Rb2Ag2NpS4 (space group C2/m), 237Np Mössbauer spectrum by r2SCAN+rVV10 → Np isomer shift relative to NpAl2 1 mm/s
RbNaSiS3 (space group P-1) by r2SCAN+rVV10 → absolute value of eQV_zz/h at the sodium nucleus 0.742 MHz, Na NQR frequency ν_NQR (highest line) 0.418 MHz, main component V_zz of the EFG tensor at Si -3.46 ×10²¹ V/m², η of the EFG at Si 0.87